First-principles data

When Ga vacancy near the pseudomorphic Al0.25Ga0.75N/GaN(0001) interface (d = 1.6 Å from interface 2 into GaN, (000-1) N-face of GaN abutting Al0.25Ga0.75N, NN: 4 N) is calculated with HSE06 hybrid DFT (remark: one site in one model), the net spin polarization N↑ − N↓ in charge state -1 is 2 Bohr magnetons, the nearest N–N spacing across the vacancy for q = -1 is 3.46 angstrom and the largest local magnetic moment by Hirshfeld analysis, on N, charge state -1 is 0.74 Bohr magnetons. When the reaction O-AlMe(OiPr)* + N2O → O-Al(OMe)(OiPr)* + N2 (oxidant's insertion; following O-H* + AlMe2(OiPr) → O-AlMe(OiPr)* + CH4; the grafted Al is bonded to one O and one OH of the surface) on hydroxylated α-Al2O3(0001) slab carrying 15.3 bridging OH groups per square nanometre (lateral cell size 1.37 nm²) is calculated with r2SCAN+rVV10, the length of the newly formed Al–O bond in the product is 1.72 angstrom and the length of the newly formed C–O bond in the product is 1.39 angstrom. We ran RPBE//rev-vdW-DF2 on the reaction Mo(N(CH3)2)4* → Mo(CH3NCH2)(N(CH3)2)3* + H* on Si-terminated tetragonal MoSi2(112) precovered with 4.8 H per nm² (lateral cell area: 1.65 nm²) (remark: the surface itself rearranges) and found that its reaction barrier measured from the adsorbed reactant is 1.13 eV. When a free-standing 0.18 nm thick (100) film of Mo3Si [Pm-3n] (1 atomic layer, both faces Mo/Si-terminated, 300 K, current along the more conductive in-plane <100> axis) is calculated with RPBE on rescaled r2SCAN geometries (remark: not checked against measurements; partly reconstructed from the ideal cut; functionals differ widely on its moments; very sensitive to the Fermi level), the width-normalised ballistic conductance for a chemical potential shift of -0.2 eV is 2.92 G₀/nm, the width-normalised ballistic conductance for a chemical potential shift of -0.1 eV is 1.42 G₀/nm, the width-normalised ballistic conductance for a chemical potential shift of +0.1 eV is 1.65 G₀/nm and the width-normalised ballistic conductance for a chemical potential shift of +0.2 eV is 3.51 G₀/nm. We ran rev-vdW-DF2 on a single F-for-Ni substitution in the top atomic plane of a ferromagnetic Ni(100) slab (fluorine relaxes away from the ideal site) and found that its perpendicular height of fluorine measured from the outermost atoms of the clean surface is 1.20 angstrom, its displacement Δr of F from its nominal lattice site is 2.27 angstrom, its distance between F and the closest Ni atom is 2.02 angstrom, its q_Bader(F) is -0.67 e, its change in the slab's magnetic moment is -0.4 Bohr magnetons and its max. host atom displacement is 0.08 angstrom. When the reaction 5 Ti(CH3)Cl3(g) + 21/2 SiH3CH3(g) → Ti5Si3(s) + 15/2 SiH2Cl2(g) + 1/2 H2(g) + 31/2 CH4(g) is calculated with CCSD(T) with measured sublimation enthalpies and rev-vdW-DF2's formation energy of the solid, the ΔH_rxn(298 K) is -7.94 eV. We ran rev-vdW-DF2 on Ru(CH3NC(CH3)NCH2)(Me-amd)(CO)2 adsorbed on Ru(0001) precovered with 12.6 Si per nm² (1.59 nm² cell, Me-amd: N,N'-dimethylacetamidinate) (remark: this method missed its lab check on clean surfaces; the surface itself rearranges; the layer rearranges into a higher form than its reference, and a lower one may exist; an adsorbed state may be short-lived; the layer has a lower arrangement that the search missed; the search may have missed a lower arrangement of the layer) and found that its formation energy (reference states: Ru(s), CH4(g), NH3(g), H2O(g), H2(g)) is 10.23 eV. We ran r2SCAN+rVV10//rev-vdW-DF2 on the reaction Hf(cyclo[CCHCHCHCH])Cl* → Hf(cyclo[CCHCHCHCH])* + Cl* on Hf/N-terminated HfN(100) (remark: this method puts whole depositions too far uphill) and found that its ΔrE for separately adsorbed species is 0.81 eV. We ran GGA-PBEsol on the band of the bend of CH bonded to two C and Hf (mixed with the C-C stretch of CH bonded to two C and Hf; the 4th highest in wavenumber of 6 such; 4 modes per cell) at the reacting site after the step O-H* + HfCp2Me2 → O-Hf(C5H5)2Me* + CH4 on α-cristobalite SiO2(101) with 4.9 single silanols per nm² (1.6 nm² cell) (remark: not checked against measurements; the product may have lower forms) and found that its infrared intensity per cell for polarization perpendicular to the surface is 130 km/mol. We ran LAK with a full core hole on r2SCAN geometries on an O atom (neighbours Ga at 1.84 Å (which has 4 O), Ga at 1.87 Å (5 O), In at 2.39 Å (6 O)) in amorphous InGaO_x (In/Ga = 1/5) (pristine, quenched model 2, 1 eV broadening, energies calibrated against the measured ZnO peak) (remark: such values missed their lab check; a learned potential made the glass) and found that its O K-edge absorption onset at a cross section of 0.25 Mb is 532.16 eV, its centre of gravity of the oxygen K-edge X-ray absorption spectrum over 528–548 eV is 538.36 eV, its O K-edge XANES peak energy (peak 1 of 2) is 534.1 eV and its O K-edge XAS peak position (peak 2 of 2) is 537.6 eV. We ran r2SCAN+rVV10 on polar Pca2₁ ZrO2 with cation-site fractions of 3.12% Sr and 6.25% Nb (stress-free, one Zr29Nb2SrO64 SQS, monodomain, 1 = long axis, 3 = polarization direction with fluorite as the nonpolar reference) (remark: not checked against measurements) and found that its piezoelectric tensor component e33 is -1.71 C/m², its piezoelectric tensor component e31 is -1.95 C/m², its piezoelectric tensor component e32 is -1.97 C/m², its piezoelectric tensor component e15 is -0.25 C/m² and its piezoelectric tensor component e24 is 0.82 C/m². We ran r2SCAN meta-GGA on an Si atom inserted into amorphous NbN (relaxed from the largest voids, site-averaged) (remark: a learned potential made the glass) and found that its net atomic charge of Si at its resting site from Bader analysis is 1.10 e, its VB(Si), relaxed site is 11.8 Å³, its on-site magnetic moment of silicon in its relaxed configuration is 0 Bohr magnetons and its nearest-neighbour distance from Si at its equilibrium position is 1.78 angstrom. We ran PBEsol on r2SCAN+rVV10 geometries on a free-standing (-111) film of 6 cation layers cut from monoclinic (P21/c) Hf0.5Zr0.5O2 (Hf and Zr in alternate planes, with 2 H2O taken up on each face, doped with 1 Ti for Hf per 44 Å² cell, dopants in the second cation layer at the face with the higher vacuum level before doping) (remark: not checked against measurements) and found that its dopant solution energy (rutile TiO2 consumed, monoclinic HfO2 formed) is 0.299 eV per Ti. When a surface W atom (bonded to H and 10 W, and to 2 C of the adsorbate; 0.1 Å above the adsorbate-free surface's top heavy atom) beside reacted SiH2(NEt2)2 (split into C8H21N2Si (on W) and H (on W)) on adsorbate-free W (110) facet (coverage 0.67 × 10¹⁴ cm⁻²) is calculated with RPBE ΔSCF on r2SCAN+rVV10 geometries (remark: its lab check passed, but had no case like this; other products may be lower), the W 4f7/2 binding energy (referenced to the Fermi level, calibrated to one measured line) is 31.44 eV and the XPS chemical shift of W 4f7/2 from the substrate component is 0.05 eV. We ran CCSD(T)//ωB97X-D3(BJ) on the gas-phase ligand exchange TaHBr4 + AlH3 → TaH2Br3 + AlH2Br (remark: not checked against measurements) and found that its ΔH of reaction at 298 K is -18.1 kJ mol⁻¹. When the removal of one surface atom as H2O(g) on bare TiO2-terminated tetragonal SrTiO3(001) after adsorption of 14.9 HF per nm² (A = 1.21 nm² per surface cell) is calculated with rev-vdW-DF2//r2SCAN+rVV10 (remark: not checked against measurements; a rebuilt layer, which a real surface needn't reach; an upper bound), the E_removal (easiest site found, any ligands from the surface) is 0.93 eV. We ran r2SCAN+rVV10 on Sc/Cl co-substituted anatase TiO2 with 1 Sc on the Ti sublattice and 1 Cl on the O sublattice per 16 f.u. (lowest-energy config. found, stress = 0, SG Pm, ideal anatase axes a ≤ b) (remark: not checked against measurements; the cell is polar, so this may be a frozen ferroelectric's response; includes local shifts around the defects) and found that its ionic polarization P_ion (nominal charges) is 5.2 μC/cm2. We ran r2SCAN+rVV10 on an M-phase (P21/c) Hf0.5Zr0.5O2 (111) film with 6 layers of metal ions and vacuum on both sides (Hf and Zr in alternate planes, bare, doped with 1 Si for Hf per 49 Å² cell, dopants in the outermost cation layer) (remark: this method missed its lab check; includes a lasting rearrangement of the host) and found that its segregation energy, E(Si at this site) − E(Si at slab center) is -1.905 eV per Si. When the band of the antisymmetric Mo-O stretch of O bonded to Mo (mixed with the Si-O stretch of O bonded to Mo and Si; one mode per cell) at the reacting site after the step O-H* + MoO2Cl2 → O-MoO2Cl* + HCl on 4H-SiC(0001), with one OH on each top Si atom (1.0 nm² cell) is calculated with GGA-PBEsol (remark: an idealized termination; the product may have lower forms), the ω_harm is 964 cm-1. We ran RPBE on r2SCAN+rVV10 geometries on a shorted capacitor of polar (Pca21) Hf0.5Zr0.5O2 (001) on Ti-ended TiN(111) and under Al(111) (8 cation planes thick, ordered alloy, rock-salt TiN and fcc Al strained to fit the film, abrupt single-domain model, polarization counted from cubic fluorite, polarized away from the top interface) (remark: the same calculation in HSE06 missed its lab check; the top electrode is strained by up to 6.9%; an electrode reconstructed; the film became distorted at an interface) and found that its conduction-band offset from the electrode Fermi level (P away from the interface) is 1.16 eV, its n-type Schottky barrier with polarisation pointing towards the interface is 0.31 eV, its hole Schottky barrier height with polarization pointing away from the interface is 2.94 eV and its hole Schottky barrier height with polarization pointing toward the interface is 3.79 eV. When (0001)-oriented wurtzite ZnO between shorted (110)-oriented tantalum electrodes (N = 8 cation layers, bcc Ta electrodes in-plane strained to the film, one domain) is calculated with r2SCAN+rVV10 (remark: not checked against measurements; an electrode reconstructed; an interface reacted; a band edge is near the Fermi level in r2SCAN+rVV10, so carriers may spill into the film), the ratio of the out-of-plane polarization in the middle of the film to that of the bulk is 102 %. We ran r2SCAN+rVV10 on rev-vdW-DF2 geometries on an ordered monolayer of the phosphonic acid C12H11O3P (R-PO(OH)2 → RPO3H* + ½ H2, R = biphenyl-4-yl) on bare RuAl(110) (3.99 molecules per nm², 2 per cell) (remark: not checked against measurements; r2SCAN+rVV10's magnetism here may be an artefact) and found that its energy of reaction per attached molecule starting from the unfunctionalised substrate and the gas (negative if downhill) is -2.69 eV and its surface work function prior to functionalisation is 4.81 eV. When the reaction Y-O + NH3 → Y-NH2 + H-O of one molecule with one Y-O bond in Y2Si2O7 with an amorphous structure (one representative site: d(Y–O) = 2.3 Å, attacked Y neighbors 7 O, leaving O neighbors 1 Si + 3 Y, ∠Y–O–X = 98°, 105°, 129° from this bond) is calculated with rev-vdW-DF2 on r2SCAN+rVV10 geometries (remark: not checked against measurements; a learned potential made the glass; the search is unsure in glasses with a metal), the energy of the pre-reaction complex relative to the gas-phase molecule and the bare glass is 0.03 eV. We ran r2SCAN meta-GGA on an O atom (bonded to 3 In and 1 Zn; 3.93 Å from the defect) at an O vacancy with one H 2.3 Å away (charge -1; as H on metal; the missing O was bonded to 1 In, 2 Ga and 1 Zn; the metals nearest to the vacant site are Ga at 1.6 Å, In at 1.7 Å, Ga at 2.5 Å, Zn at 2.6 Å and In at 3.7 Å) in amorphous phase of In-Ga-Zn-O with 1:2:1 cation stoichiometry (remark: not checked against measurements; a learned potential made the glass; metals trap two of the electrons, and in HSE06 such forms are almost never as stable as charge +1; without the cell's charged background, about 0.2 eV higher per unit of positive charge; with the core hole its sign may differ) and found that its initial-state O 1s core-level binding energy shift relative to the O average in the defect-free film is 0.23 eV and its initial-state O 1s core-level shift (CLS) from the same atom's binding energy in the pristine structure is -0.05 eV.